At the r²SCAN+rVV10 level, a film of rhombohedral CaCN₂(01-12) on TiO₂(110) (P4₂/mnm) shows a work of separation per unit area of 0.686 J m⁻², a shortest nearest-neighbor distance across the interface of 1.98 Å and an interface dipole of -0.813 eV.
According to r²SCAN+rVV10 with HSE06 band edges, hexagonal C(0001) on top of SiO₂(101) (P4₁2₁2) (remark: this method failed a lab check: a barrier's change between two metals on one substrate) has an electron Schottky barrier of 2.03 eV and a hole Schottky barrier of 5.52 eV.
At the r²SCAN+rVV10 level, a film of perovskite YCrO₃(001) on palmierite-type Sr₃V₂O₈(01-12) shows a work of separation per unit area of 1.69 J m⁻², a shortest nearest-neighbor distance across the interface of 2.24 Å and an interface dipole of 1.16 eV.
According to r²SCAN+rVV10, Pm-3m CuAu3(100) on I-42d CuBS2(110) has a shortest nearest-neighbor distance across the interface of 2.11 Å and an interface dipole of 0.152 eV.
At the r²SCAN with HSE06 band edges level, IrSi on Ge(111) shows an electron Schottky barrier of 0.644 eV and a hole Schottky barrier of 0.00861 eV.
According to r²SCAN+rVV10, a film of fcc Ag(111) on rhombohedral ZnGeO₃(0001) (remark: this method failed a lab check: work of separation) has a work of separation per unit area of 1.07 J m⁻².
At the r²SCAN+rVV10 level, a film of rhombohedral Sb₂Te₃(0001) on orthorhombic AlTaO₄(010) shows a work of separation per unit area of 0.329 J m⁻², a shortest nearest-neighbor distance across the interface of 3.06 Å and an interface dipole of -0.310 eV.
At the r²SCAN+rVV10 with HSE06 band edges level, P63mc ZnO(11-20) on Pnna BiTaO4(010) shows a ΔE_v (ZnO relative to BiTaO₄) of 0.581 eV and a ΔE_c (ZnO relative to BiTaO₄) of -1.11 eV.
At the r²SCAN+rVV10 with HSE06 band edges level, a film of monoclinic ZrSe₃(001) on cubic ZnS(110) shows a ΔE_v (ZrSe₃ relative to ZnS) of 0.363 eV and a ΔE_c (ZrSe₃ relative to ZnS) of -2.09 eV.
At the r²SCAN+rVV10 level, a film of rock-salt ErAs(100) on bcc W(100), fit 2 shows a work of separation per unit area of 2.69 J m⁻², a shortest nearest-neighbor distance across the interface of 2.56 Å and a junction contact potential of -0.391 eV.
At the r²SCAN+rVV10 with HSE06 band edges level, fcc Al(111) on top of rhombohedral TlBiS₂(10-14), fit 2 (remark: this method failed a lab check: a barrier's change between two metals on one substrate) shows a hole Schottky barrier of 0.803 eV.
According to r²SCAN+rVV10, P4/nmm ZrSiS(001) on P-31m InSiTe3(0001) has a shortest nearest-neighbor distance across the interface of 3.61 Å and an interface dipole of 0.0774 eV.
At the r²SCAN+rVV10 level, a film of 4H-CdBr₂(0001) [4H polytype] on tetragonal TlInSe₂(100) shows a work of separation per unit area of 0.182 J m⁻², a shortest nearest-neighbor distance across the interface of 3.65 Å and an interface dipole of -0.108 eV.
At the r²SCAN+rVV10 with HSE06 band edges level, a film of rhombohedral ScCl₃(0001) on cubic Si(111) shows a ΔE_v (ScCl₃ relative to Si) of -2.62 eV and a ΔE_c (ScCl₃ relative to Si) of 1.41 eV.
At the r²SCAN+rVV10 with HSE06 band edges level, monoclinic TaAs₂(100) on top of monoclinic Ba₂Bi₂O₅(10-1) (remark: this method failed a lab check: a barrier's change between two metals on one substrate) shows an electron Schottky barrier of 0.995 eV and a hole Schottky barrier of 1.73 eV.
According to r²SCAN+rVV10, a film of L21 Co₂FeAl(110) on orthorhombic NiSi(001) has a work of separation per unit area of 3.40 J m⁻², a shortest nearest-neighbor distance across the interface of 2.21 Å and a junction contact potential of 0.251 eV.
At the r²SCAN+rVV10 level, 1L-GeS in contact with Pd(111) shows a rigid work of separation of 1.93 J m⁻², an interlayer distance of 2.03 Å, a work function Φ of the contact of 5.33 eV and a vacuum level with the sheet relative to that without it of -1.01 eV.
At the r²SCAN+rVV10 level, a film of rhombohedral CaPdF₆(01-12) on rhombohedral Sb₂Te₂Se(0001) shows a work of separation per unit area of 0.316 J m⁻², a shortest nearest-neighbor distance across the interface of 2.71 Å and an interface dipole of 1.68 eV.
According to r²SCAN+rVV10 with HSE06 band edges, a film of orthorhombic GaO₂H(100) on trigonal SiO₂(01-11) has a ΔE_v (GaO₂H relative to SiO₂) of 0.336 eV and a ΔE_c (GaO₂H relative to SiO₂) of -2.00 eV.
At the r²SCAN+rVV10 level, Os(0001) on top of rhombohedral perovskite-structured LaAlO₃(10−10) shows an interfacial distance of 2.01 Å.
According to r²SCAN+rVV10, a film of cubic CaSe(100) on cubic PbS(100) has a work of separation per unit area of 0.950 J m⁻², a shortest nearest-neighbor distance across the interface of 2.85 Å and an interface dipole of -0.343 eV.
According to r²SCAN+rVV10 with HSE06 band edges, tetragonal TiAl(101) on top of cubic BaTe(100) (remark: this method failed a lab check: a barrier's change between two metals on one substrate) has an electron Schottky barrier of 0.429 eV and a hole Schottky barrier of 1.61 eV.
According to r²SCAN+rVV10 with HSE06 band edges, Fm-3m HfN(100) on R-3m CuInO2(01-12) (remark: this method failed a lab check: a barrier's change between two metals on one substrate) has an electron Schottky barrier of -0.225 eV and a hole Schottky barrier of 1.91 eV.
At the r²SCAN+rVV10 level, a film of cubic ZnAl₂O₄(100) on cubic ZnGa₂O₄(100), fit 2 shows a work of separation per unit area of 5.43 J m⁻², a shortest nearest-neighbor distance across the interface of 1.89 Å and an interface dipole of 0.496 eV.